At the DFT (r2SCAN) level, La₅B₂O₂N₄ (C2/m) shows a wavelength (dip in reflectance) of 560 nm and a reflectance (dip in reflectance) of 11 %.

According to hybrid DFT (HSE06), Cu₄S₃Cl (Pmn2₁) has a calculated band gap of 0.0 eV.

At the DFT (r2SCAN) level, Ca₃Ag₂Al₇ (R3̄m) shows a states at the Fermi level of 0.38 per eV per atom.

According to DFT (r2SCAN), HfZr₂Se₄ (C2/m) has a calculated band gap of 0.0 eV.

At the DFT (r2SCAN) level, Pd₂GeO₆ (Pnnm) shows a field gradient Vzz (Ge) of 3.45 ×10²¹ V/m², a field gradient's asymmetry (Ge) of 0.88, a quadrupole coupling size (Ge) of 16.3 MHz and a highest NQR line (Ge) of 2.54 MHz.

At the DFT (r2SCAN) level, Y₂ZrIn₃ (P4/mmm) shows an electrons per atom (filled shells, In 5p) of 2.2 and a band centre from the Fermi level (filled shells, In 5p) of -2.36 eV.

According to DFT (r2SCAN), La₈CoRu₂ (C2/m) has a colour CIELAB (L*) of 80, a colour CIELAB (a*) of 2, a colour CIELAB (b*) of 3 and a colour CIELAB (C*) of 3.

According to DFT (r2SCAN), K2Be(SeO4)2·2H2O (P21/c) has a calculated least direct gap slope with log volume of -1.03 eV and a hydrostatic bulk modulus of 25.9 GPa.

According to DFT (r2SCAN), VW₄Mo₃ (Immm) has a resistivity times mean free path along worst axis of 10.2 ×10⁻¹⁶ Ω m².

According to DFT (r2SCAN), Sc2TaC3 (C2/m) has a states at Fermi level with spin-orbit coupling of 0.40 per eV per atom and a cohesive energy with spin-orbit coupling of 7.08 eV/atom.

According to DFT (r2SCAN), ScMgIn (P6₃/mmc) has a shear modulus of 39.2 GPa, a Young's modulus of 97.2 GPa, a Poisson ratio of 0.24, a density of 4.62 g/cm³, a hydrostatic bulk modulus of 62.1 GPa and a universal anisotropy index of 0.44.

At the r2SCAN+U+rVV10 level, K₂Mn₂Br₇ (P1̄) shows a mean Bader basin volume (K) of 22.8 Å³, a mean Bader basin volume (Mn) of 12.8 Å³ and a mean Bader basin volume (Br) of 39.0 Å³.

At the DFT (r2SCAN) level, Y₄IrSe₃ (Cmmm) shows a shear modulus of 40.9 GPa, a Young's modulus of 103 GPa, a Poisson ratio of 0.26, a density of 6.62 g/cm³, a hydrostatic bulk modulus of 71.3 GPa and a universal anisotropy index of 0.55.

According to DFT (r2SCAN), Cu₂Ga₃Al (P4̄m2) has a resistivity times mean free path along worst axis of 10.0 ×10⁻¹⁶ Ω m².

At the r2SCAN+rVV10 level, KIrCl₄ (C2/c) shows a mean Bader basin volume (K) of 21.7 Å³, a mean Bader basin volume (Ir) of 14.9 Å³ and a mean Bader basin volume (Cl) of 28.3 Å³.

At the DFT (r2SCAN) level, Hf2GeSb (R3m) shows a plasma frequency of 3.28 eV, a rms Fermi velocity of 4.24 ×10⁵ m/s, a resistivity times mean free path of 19.9 ×10⁻¹⁶ Ω m², a lowest plasma frequency of 2.12 eV, a highest plasma frequency of 3.73 eV and a resistivity times mean free path along best axis of 15.7 ×10⁻¹⁶ Ω m².